DFT results

formula  symmetry  case  theory  remark  lattice thermal conductivity reduction at 300 K [%]  thermal resistivity increment ΔW (300 K) [m K/kW]
3C-SiC  F-43m  V on Si's site, charge +1, no free-carrier scattering, 1e20 defects/cm³  r2SCAN + T-matrix and Boltzmann transport  this method missed its lab check on dopants that give free carriers; the defect's scattering is probably a little low; may not be converged in the phonon mesh  43  1.5
beta-gallium(III) oxide  -  Ga-site Co, Ga(oct) site, charge state 0, [defect] = 1 × 10²⁰ cm⁻³, directional average  PBEsol (partly with r2SCAN force constants) + T-matrix and Boltzmann transport  the same calculation in r2SCAN missed its lab check; probably a little high, from the phonon mesh  4.2  2.6
C (carbon)  Fd-3m, #227  substitutional Cl dopant, defect conc. 1E20/cm3, q = -1, 2 unpaired e⁻, excl. free-carrier scattering  HSE06 (partly with r2SCAN force constants) + T-matrix and Boltzmann transport  the same calculation in r2SCAN missed its lab check on dopants that give free carriers; leaves out scattering by the defect's spin or reorientation; from a small supercell, whose images affect the defect strongly  75  1.2
zinc-blende indium(III) phosphide  F-43m, #216  P-site O, net charge +1 per defect, number density 1 x 10^20/cm^3, scattering by free charge carriers excluded  r2SCAN + T-matrix and Boltzmann transport  this method missed its lab check on dopants that give free carriers; the defect's scattering is probably a little low; the change in the bonds probably reaches beyond the atoms calculated  36  8.6